Simulation summary

Within r2SCAN meta-GGA, Sc₂GaN (P6₃/mmc, No. 194) is found to have a calculated electronic band gap of 0.00 eV.

Within HSE06 hybrid DFT, Sr₃BiCuTi₃O₁₂ (R3c, No. 161) is found to have a calculated electronic band gap of 2.17 eV.

Within HSE06 hybrid DFT, stannite Cu₂ZnSnSe₄ is found to have a calculated electronic band gap of 0.69 eV. As measured, Cu2ZnSnSe4 (kesterite, I-4) has a band gap of 1.0 eV (approximate value).

Within G0W0 with spin-orbit coupling, LiMgZnAlS4 (I-4) is found to have a calculated electronic band gap of 5.35 eV.

Within r²SCANh, Ta2Te2O11 (C2/c) is found to have a calculated electronic band gap of 2.94 eV.

K₂Zr₃N₄Te (P4/nmm, No. 129) was studied in HSE06 hybrid DFT, where its calculated electronic band gap equals 0.84 eV.

Mg₇Cu₈CdP₈ (Pm, No. 6) was studied in HSE06 hybrid DFT, where its calculated electronic band gap equals 0.36 eV.

Gd₃SbO₇ (Cmcm, No. 63) was studied in HSE06 hybrid DFT, where its calculated electronic band gap equals 4.63 eV.

Within r²SCAN+U+rVV10, CoCrO₄ (R3̄, No. 148) is found to have a calculated electronic band gap of 2.07 eV.

Ba₂Al₂GeO₃ (R32, No. 155) was studied in r2SCAN meta-GGA, where its calculated electronic band gap equals 1.59 eV.

ZnBeS₂ (R3m, No. 160) was studied in r²SCANh, where its calculated electronic band gap equals 3.90 eV.

ZnIn2S4 (P4122) was studied in HSE06 hybrid DFT, where its calculated electronic band gap equals 1.83 eV. In the lab, ZnIn2S4 (phase not stated) shows a band gap of 2.4 eV.